r2SCAN predicts that Pt3B (P2221) has a net magnetic moment μ of 0.00 μB per atom.
r2SCAN predicts that Ta4KSi8N16 (P-6m2, no. 187) has a net magnetic moment μ of 0.00 μB per atom.
r2SCAN+U+rVV10 predicts that Cu(HCO3)(NO3) (Pmn2_1, no. 31) has a net magnetic moment μ of 0.00 μB per atom.
r2SCAN predicts that PbSO3F4 (P213) has a net magnetic moment μ of 0.00 μB per atom.
r2SCAN predicts that Rh4NbTe (I4/mmm, no. 139) has a net magnetic moment μ of 0.00 μB per atom.
HSE06 predicts that boron nitride (P6_3mc, no. 186) has a net magnetic moment μ of 0.00 μB per atom.
r2SCAN predicts that Mg3TeSe2 (P-3m1, no. 164) has a net magnetic moment μ of 0.00 μB per atom.
r2SCAN gives Al8GaAu3 (Pm-3m, no. 221) a net magnetic moment μ of 0.00 μB per atom.